Calculated properties

## AlCl insertion step at the H3Si–NH2 bond
CCSD(T) at the basis limit results
well depth of the reactant complex: 32.84 kJ mol⁻¹
insertion barrier relative to separated reactants: 62.34 kJ mol⁻¹
energy of reaction: -118.51 kJ mol⁻¹